Compound & Symmetry & System & measured & Method & Remark & Work function [eV] \\
\hline
BaHg & Pm$\bar{3}$m & (1 1 0)-oriented surface, 14.4 Å thick film & - & PBEsol & - & 2.6 \\
RuCoGeSi & P2$_1$ & (0 0 1)-oriented surface, 9.4 Å thick film & - & LDA & doubtful & 4.7 \\
B2 ScAg & Pm-3m & (110) surface, 14.4 Å film & - & PBE & - & 3.6 \\
MoSi2-type FeAl2 & I4/mmm & (110) surface, 10.5 Å film & - & PBE & doubtful & 4.4 \\
rock-salt HfN & Fm$\bar{3}$m & (0 0 1)-oriented surface, 11.2 Å thick film & HfN (Fm-3m): work function = 3.7 eV & PBE & - & 2.2 \\
W$_4$Mo & Fmmm & (0 1 0)-oriented surface, 4.5 Å thick film & - & revPBE & - & 4.2 \\
orthorhombic PtSi & Pnma & (001) surface, 6.0 Å film & PtSi (Pnma): work function = 4.97 eV & PBEsol & - & 4.7 \\
InGaAl2Sb4 & Cm & (010) surface, 6.6 Å film & - & PBEsol & doubtful & 4.8 \\